DFT results

Crystal & Space group & System & Method & Remark & Result \\
\hline
YCu2Sb & P63/mmc & - & r²SCAN & - & formation energy -0.54 eV per atom \\
ZnGeSb₂ & R3m & - & rSCAN & - & calculated band gap 0.00 eV \\
GdYIn₂Al₄ & P4/mmm & - & r2SCAN+SOC & - & density of states within about 0.2 eV of the Fermi level 0.363 states/eV per atom; largest spin moment on one atom 6.819 μB; largest orbital moment on one atom, in size 0.016 μB \\
Ba₂ZnAl & Imm2 & (100) in-plane biaxial strain of -1.5% & HSE06 & - & mean in-plane stress, positive in tension -0.929 GPa \\
ScIrAl & P6̄2m & - & r²SCAN & - & calculated band gap 0.00 eV \\
CdBeSSe & R3m & - & HSE06 & - & calculated smallest direct gap 2.014 eV \\
K2PdS2 & Cmc21 & - & LDA & doubtful & hole mass (harmonic mean over directions) 1.560 m_e \\
La₅SbBi₄ & I4/m & under uniaxial strain of +2% in the [001] direction, other dimensions fixed & r²SCAN & - & mean distance to the nearest neighbour 3.304 Å; shortest distance from La to its first shell of neighbours 3.291 Å; longest distance from La to its first shell of neighbours 3.385 Å \\
Ta₄Mo₃ & R3m & - & r²SCAN & - & density 14.20 g/cm³; mean distance to the nearest neighbour 2.742 Å; lattice constant a 4.578 Å; lattice constant c 19.55 Å; shortest distance from Mo to another atom 2.702 Å \\
Sc₃HfZn₄ & P4/mmm & - & HSE06 & - & elastic constant C33 124.2 GPa; elastic constant C44 81.70 GPa; Poisson's ratio (Hill average) 0.244; longitudinal speed of sound in a polycrystal 4.963 km/s; transverse speed of sound in a polycrystal 2.886 km/s; elastic Debye temperature 359.7 K \\
NaInAsH & P6₃mc & - & HSE06 & - & volume 21.5 Å³ per atom \\
MoCo₃Si₄ & R3 & (101̄0) in-plane biaxial strain of +1.5% & r²SCAN & - & calculated band gap 0.00 eV \\
KAgHgS2 & C2/m & +3% biaxial strain in the (010) plane, other dimensions held & HSE06 & - & mean distance to the nearest neighbour 2.636 Å; shortest distance from Hg to its first shell of neighbours 2.438 Å; longest distance from Hg to its first shell of neighbours 2.560 Å \\
Ni2CuAl4 & C2/m & - & GGA-PBEsol & - & volume 13.5 Å³ per atom \\
W₂ReSSe₅ & Cm & - & mBEEF & - & calculated band gap 0.00 eV \\
Ca₃RhCu & P2₁/m & (100) in-plane biaxial strain of -1.6% & MACE-MPA-0 (machine-learned potential) & - & energy relative to the unstrained cell 2.316 meV/atom; mean in-plane stress, positive in tension -0.943 GPa \\